First-principles data

Task: estimate the GGA-PBE result for trigonal Zn8S7Se [P3m1].
Answer: calculated min. direct gap 1.494 eV

Q: What does HSE06@PBE give for rhombohedral NaBe2BO3F2 [R32]?
A: The calculated min. direct gap is 7.394 eV.